DFT-r2SCAN predicts that a Fe_Al^{0} center in FeAl in Imma, no. 74 (36-atom supercell, Fe-rich conditions) (remark: doubtful: it includes the strain energy of another functional's geometry) has a ΔEf of -0.30 eV.
DFT-r2SCAN predicts that an In_Ga center (site 3 of 3) in Ga3B2P5 in R3m, no. 160 (1 out of 9) has a unit-cell parameter a of 3.623 angstrom, a unit-cell parameter c of 45.02 angstrom, an average distance from the dopant site to its 4 nearest neighbors of 2.440 angstrom and a relative variation of the volume per atom of 1.977 %.
MACE-MPA-0 (machine-learned potential) gives V2Pt3Pd in Cmmm an E_f of -0.45 eV atom⁻¹.
DFT-HSE06 gives ZnGeO3 ilmenite a calculated maximum gap around the Fermi energy of 4.365 eV and a calculated gap between the highest occupied and lowest unoccupied levels of 4.365 eV.
DFT-HSE06 predicts that the (001) surface of CdSe in P42/mnm (6.5 Å film) has a calculated VBM–CBM gap of 2.23 eV. As measured, bulk CdSe (wurtzite, P63mc) has a band gap of 1.73 eV (at Γ).
r²SCAN+rVV10 predicts that the Sr2Mg6Sn3(10-10) surface in P-62m, no. 189 (22.4 Å thick layer) has a DOS near EF (about ±0.2 eV) of 0.267 states/eV per atom.
vdW-DF-cx gives the Au4Cu(1 0 0) surface in I4/m, no. 87 (6.4 Å thick layer) (remark: doubtful) a DOS near EF (about ±0.2 eV) of 0.322 states/eV per atom.
DFT-PBEsol predicts that the Cd2ZnSeTe2(1 0 0) surface in Cmc21, no. 36 (19.8 Å thick layer) has an electron affinity χ of 4.13 eV.
DFT-r2SCAN predicts that Cd substituting for Mn in Mn3Fe2Si3 in P63/mcm (1 in 12) has a DOS near EF (about ±0.4 eV) of 0.510 states/eV per atom, a spin polarisation near the Fermi level of -37.58 %, a net μ_spin per cell of 43.56 Bohr magnetons and a highest spin magnetic moment among all atomic sites of 3.269 Bohr magnetons.
DFT-PBEsol gives the TiVO4(0 0 1) surface in C2/m, no. 12 (12.3 Å thick layer) a net magnetic moment μ of 0.17 Bohr magnetons per atom.
PBEsol+D3(BJ) predicts that a 2D form of TeSe2 in R-3m, no. 166 (3 layers thick) has a calculated minimum direct band gap of 0.561 eV.
HSEsol gives the (001) surface of Ti5Se4 in I4/m (3.4 Å film) (remark: doubtful: the gap is so narrow that the bands may be crossed or inverted) a calculated VBM–CBM gap of 0.10 eV.
PET-MAD-S 1.6 (machine-learned potential) predicts that the (10-10) surface of PtCu2 in P-3m1 (4.6 Å film) has a surface energy per unit area of 1.91 J/m2.
DFT-PBEsol gives a Sn_Ra^{0} center in Ra2Sn in Fm-3m, no. 225 (24 atoms per supercell) a DOS near EF (about ±0.4 eV) of 0.631 states/eV per atom.
DFT-HSE06 predicts that the (101) surface of Ru2CoAl3 in P4/mmm (5.6 Å film) (remark: doubtful: the cells may be in different spin or electronic states, so their differences needn't come from the stated change) has a workfunction of 4.15 eV.
DFT-HSE06 gives Ca6GeO8 in Fm-3m, no. 225 a unit-cell parameter a of 9.399 angstrom.
EAM (force field) gives TaW6 in I4/mmm, no. 139 a single-crystal elastic constant C44 of 148.5 GPa, a Poisson's ratio (Hill) of 0.289, a longitudinal wave velocity of the polycrystalline aggregate of 5.023 km/s, a transverse sound velocity vt of the polycrystalline aggregate of 2.735 km/s and a ΘD (elastic) of 359.8 K.
DFT-PBEsol predicts that Mg2Cd4S2TeSe3 in C2 has an enthalpy of mixing ΔH_mix from the Immm end members MgCd2SSe2 and MgCd2STe2 of 6.096 meV per atom.
DFT-HSE06 predicts that the Rb2NaAs(11-20) surface in P63/mmc, no. 194 (10.8 Å thick layer) has an electron affinity χ of 2.27 eV.
SevenNet-0 (machine-learned potential) gives a neutral Si vacancy (site 2 of 3) in Ca2TiPt3Si4 in P-4m2 (40-atom cell, from the pure elements) a ΔEf of 0.94 eV.
DFT-r2SCAN gives the Ti2NbIn(1 1 0) surface in P4/mmm, no. 123 (7.1 Å thick layer) a surface energy per unit area of 1.84 J/m2.
DFT-HSE06 gives Pt6Al8Si in R-3, no. 148 a calculated VBM–CBM gap of 0.00 eV.
DFT-HSE06 predicts that a V_Y^{0} center (site 1 of 2) in Y3GeTe2 in Immm, no. 71 (30 atoms per supercell) has a DOS near EF (about ±0.4 eV) of 0.183 states/eV per atom.
DFT-HSE06 gives Sb substituting for Sn in antiperovskite Ca3SnO in Pm-3m (1 in 8) a highest spin magnetic moment among all atomic sites of 0.015 Bohr magnetons.
DFT-HSE06 predicts that a Na_W center in bcc W (1 out of 32) has a substitution energy of 4.35 eV.
DFT-PBEsol gives P substituting for O (next to 3 Ca and 3 Mg) in Ca2MgO3 in P-3m1 (1 in 12) a net μ_spin per cell of 1 Bohr magnetons and a highest spin magnetic moment among all atomic sites of 0.394 Bohr magnetons.
DFT-HSE06 predicts that BeZn2Te2Se in Cm, no. 8 has a calculated VBM–CBM gap of 2.28 eV.
DFT-HSE06 gives Mg5BeS3Te3 in Cm a calculated VBM–CBM gap of 3.08 eV.
DFT-r2SCAN gives ordered PdNiGe1.25Si0.75 in Pm, no. 6 a DOS near EF (about ±0.4 eV) of 0.297 states/eV per atom.
r²SCAN+D3(BJ) predicts that Ba2Mg2Ga in C2/c (remark: doubtful: it includes the strain energy of another functional's geometry) has an E_f of -0.21 eV atom⁻¹.
DFT-r2SCAN predicts that a Cr_i^{0} center in TlCrC2O6 in R-3, no. 148 (30 atoms per supercell) has a largest atomic shift in the host crystal of 0.911 angstrom.
DFT-PBEsol predicts that the Zr8NO2(10-10) surface in P-3m1, no. 164 (17.5 Å thick layer) has a workfunction of 3.19 eV.